Compound	Symmetry	System	Functional	Result
In8GaSn5	I-4	-	r2SCAN	DOS(E_F) (with SOC) 0.54 per eV per atom
Pd5AgBi	P4/mmm	-	r2SCAN	average interband ε₂ between 800 and 2500 nm 34
FeIr5Al4	P4/mmm	-	r2SCAN	⟨V_Bader⟩(Fe) 9.4 Å³; ⟨V_Bader⟩(Ir) 21.7 Å³; ⟨V_Bader⟩(Al) 4.1 Å³
C12H17NO5S	P-1	-	r²SCAN+rVV10	energy offset between the first and second valence bands 0.00 eV
KCr2ThO8	C2	-	r²SCAN+U	magnetic moment 0.08 μ_B/atom
C14 YOs2	-	-	r2SCAN	reflectivity at 450 nm 58 %; reflectivity at 550 nm 62 %; reflectivity at 633 nm 64 %; reflectivity at 650 nm 64 %
LaCrTe3	Pnma	-	r²SCAN+rVV10	absolute local spin moment on Cr including SOC 3.21 μ_B
FeNb4C2S4	P2/m	-	r2SCAN	resistivity × MFP, worst axis 109 ×10⁻¹⁶ Ω m²
YPdIn6	P4/mmm	-	r2SCAN	formation enthalpy -0.31 eV per atom
Bi2ZnSe4	C2/m	-	r²SCAN+rVV10	shear modulus G 15.1 GPa; Young modulus 39.9 GPa; Poisson's ratio ν 0.32; mass per unit volume 7.26 g/cm3; modulus of hydrostatic compression 36.3 GPa; elastic anisotropy (universal index) 2.0
Pd8SnAs2	P-1	Sn-119 Moessbauer spectrometry	r2SCAN	Sn Mössbauer isomer shift with respect to CaSnO3 or SnO2 1.60 mm/s; Sn quadrupole splitting -1.39 mm/s; Sn-site V_zz 16.4 ×10²¹ V/m²; η_Q(Sn) 0.37
MgPd5Ag2	I4/mmm	-	r2SCAN	400–700 nm absorption cross section per volume of a sphere in water in the small-particle limit 20 μm²/μm³; 700–1350 nm absorption cross section per volume of a sphere in water in the small-particle limit 4.3 μm²/μm³
TiMoTe3F	P3m1	-	r²SCAN+rVV10	Pugh ratio (K/G) 1.54; speed of sound (longitudinal) 3.39 km s⁻¹; transverse sound velocity 2.00 km s⁻¹; Debye-averaged speed of sound 2.22 km s⁻¹; Θ_D 234 K; glass limit of κ_lat 0.52 W/(m·K)
PtSiS	P2_13	-	r2SCAN	energy offset between the first and second valence bands 0.06 eV
TaAsO4	C2/m	-	r²SCAN+rVV10	density-of-states mass m_d* for holes 4.3 mₑ; effective density of states at the valence band edge at 300 K 2.3e+20 cm⁻³; energy offset between the first and second valence bands 0.27 eV
ZrCu2P2	Cmcm	-	r2SCAN	Re(ε) at 633 nm 1.6; imaginary part of the dielectric constant at a wavelength of 633 nm 23